Calculated properties

Calculations on Al on Ge's site in Cd2GeSiP4 (space group I-4) with hybrid DFT (HSE06) (remark: further charges may be stable) yield a charge-state transition level (−/+) referenced to the VBM of 0.08 eV and a charge-state transition level (−/+) under the CBM of 2.01 eV.
Calculations on a substitutional Er impurity at the Ge site in alpha-GeTe (space group R3m) with DD-RSH-CAM (remark: further charges may be stable; 4f levels left out) yield a charge-state transition level (0/+) referenced to the VBM of 0.56 eV and a charge-state transition level (0/+) under the CBM of 0.00 eV.
Calculations on the vacancy in black P (space group Cmce) with r2SCAN+rVV10 with HSE06 band edges yield a charge-state transition level (−/0) referenced to the VBM of 0.02 eV and a charge-state transition level (−/0) under the CBM of 0.38 eV.
Calculations on a S monovacancy in argyrodite Ag7PS6 (Wyckoff site 4a, x = 0.97, y = 0.97, z = 0.97) with hybrid DFT (HSE06) yield a charge-state transition level (0/2+) referenced to the VBM of 0.80 eV and a charge-state transition level (0/2+) under the CBM of 1.16 eV.
Calculations on a substitutional Ti impurity at the Bi site in BiSbTe3 (space group P2/m) with r2SCAN+rVV10 with HSE06 band edges yield a charge-state transition level (0/+) referenced to the VBM of 0.30 eV and a charge-state transition level (0/+) under the CBM of 0.33 eV.
Calculations on a substitutional N impurity at the Te site in SnZnCuAgTe4 (space group I-4) with hybrid DFT (HSE06) yield a charge-state transition level (−/0) referenced to the VBM of 0.06 eV and a charge-state transition level (−/0) under the CBM of 0.38 eV.
With r2SCAN with HSE06 band edges, we obtain for an O monovacancy in strontianite (SrCO3) (space group Pnma) (8d site (0.09, 0.03, 0.82)) a charge-state transition level (2−/−) referenced to the VBM of 5.81 eV and a charge-state transition level (2−/−) under the CBM of 0.64 eV.
Calculations on F on Te's site in Cd3ZnTe4 (space group P-43m) with r2SCAN+rVV10 with HSE06 band edges yield a charge-state transition level (−/+) referenced to the VBM of 1.08 eV and a charge-state transition level (−/+) under the CBM of 0.63 eV.
With r2SCAN+rVV10 with HSE06 band edges, we obtain for Ni at an interstitial site in 2H-WSe2 (remark: further charges may be stable) a charge-state transition level (0/+) referenced to the VBM of 0.16 eV and a charge-state transition level (0/+) under the CBM of 1.34 eV.
With hybrid DFT (HSE06), we obtain for O vacancy in BiGaTeO6 (space group P312) (remark: further charges may be stable) a charge-state transition level (0/2+) referenced to the VBM of 1.26 eV and a charge-state transition level (0/2+) under the CBM of 2.32 eV.
With r2SCAN with HSE06 band edges, we obtain for a substitutional N impurity at the O site in ordered Mg0.5Cd0.5O (space group R3m) (Wyckoff site 3a, x = 0, y = 0, z = 0.89) a charge-state transition level (0/+) referenced to the VBM of 0.90 eV, a charge-state transition level (0/+) under the CBM of 1.27 eV, a charge-state transition level (−/0) referenced to the VBM of 1.98 eV and a charge-state transition level (−/0) under the CBM of 0.19 eV.
With DD-RSH-CAM, we obtain for a Se-on-Hg antisite defect in cinnabar-type HgSe (remark: further charges may be stable) a charge-state transition level (+/2+) referenced to the VBM of 0.30 eV, a charge-state transition level (+/2+) under the CBM of 1.18 eV, a charge-state transition level (0/+) referenced to the VBM of 0.40 eV and a charge-state transition level (0/+) under the CBM of 1.08 eV.
Calculations on Se vacancy in Ba2TeSe2 (space group I4/mmm) with DD-RSH-CAM yield a charge-state transition level (0/2+) referenced to the VBM of 0.42 eV and a charge-state transition level (0/2+) under the CBM of 1.84 eV.
With hybrid DFT (HSE06), we obtain for interstitial N in Hf3N4 (space group C2/m) (remark: further charges may be stable) a charge-state transition level (−/0) referenced to the VBM of 1.83 eV and a charge-state transition level (−/0) under the CBM of 0.05 eV.
Calculations on a Cs monovacancy in CsSbPo2 (space group P2_1/c) with hybrid DFT (HSE06) yield a charge-state transition level (−/+) referenced to the VBM of 0.41 eV and a charge-state transition level (−/+) under the CBM of 0.34 eV.
With r2SCAN with HSE06 band edges, we obtain for a substitutional N impurity at the Se site in Cu2MgSnSe4 (copper magnesium tin selenide) (space group I-4) a charge-state transition level (−/0) referenced to the VBM of 0.05 eV and a charge-state transition level (−/0) under the CBM of 0.92 eV.
With hybrid DFT (HSE06), we obtain for interstitial O in Y3O4Br (space group Cmcm) a charge-state transition level (2−/0) referenced to the VBM of 2.87 eV and a charge-state transition level (2−/0) under the CBM of 2.90 eV.
With r2SCAN+rVV10 with HSE06 band edges, we obtain for a substitutional Nd impurity at the Cd site in ordered CdSe0.25S0.75 (space group R3m) (Wyckoff site 3a, x = 0, y = 0, z = 0.5) (remark: 4f levels left out) a charge-state transition level (0/+) referenced to the VBM of 1.69 eV and a charge-state transition level (0/+) under the CBM of 0.02 eV.
Calculations on a substitutional Ca impurity at the Al site complexed with an Al monovacancy in sapphire (Al2O3) with hybrid DFT (HSE06) (remark: Ca_Al–v_Al(0) can rearrange into a lower defect; Ca_Al–v_Al(-1) can rearrange into a lower defect; Ca_Al–v_Al can rearrange into a lower defect) yield a charge-state transition level (−/0) referenced to the VBM of 1.63 eV and a charge-state transition level (−/0) under the CBM of 6.47 eV.
Calculations on a substitutional Cl impurity at the O site in Cd3As2O8 (space group P2_1/c) (atomic position 4e: 0.12, 0.56, 0.11) with hybrid DFT (HSE06) yield a charge-state transition level (−/+) referenced to the VBM of 3.15 eV and a charge-state transition level (−/+) under the CBM of 0.35 eV.
Calculations on a S monovacancy in ordered CaSe0.2S0.8 (space group C2/m) (4i site at (0.4, 0, 0.1)) with DD-RSH-CAM (remark: further charges may be stable) yield a charge-state transition level (+/2+) referenced to the VBM of 2.00 eV, a charge-state transition level (+/2+) under the CBM of 1.99 eV, a charge-state transition level (0/+) referenced to the VBM of 3.04 eV and a charge-state transition level (0/+) under the CBM of 0.96 eV.
With r2SCAN+rVV10 with HSE06 band edges, we obtain for P on S's site in β-SnS (space group Cmcm) (remark: By its imaginary polar vibration the perfect crystal would distort at 0 K, and these numbers are for the undistorted form) a charge-state transition level (−/0) referenced to the VBM of 0.00 eV and a charge-state transition level (−/0) under the CBM of 0.56 eV.
Calculations on a W-on-Sr antisite defect in scheelite WSrO4 with hybrid DFT (HSE06) yield a charge-state transition level (2−/−) referenced to the VBM of 5.60 eV and a charge-state transition level (2−/−) under the CBM of 0.45 eV.
With DD-RSH-CAM, we obtain for O vacancy in CaSc2TiO6 (space group R3) (site 9b at 0.08 0.71 0.28) (remark: further charges may be stable) a charge-state transition level (+/2+) referenced to the VBM of 4.31 eV, a charge-state transition level (+/2+) under the CBM of 2.34 eV, a charge-state transition level (0/+) referenced to the VBM of 4.97 eV and a charge-state transition level (0/+) under the CBM of 1.67 eV.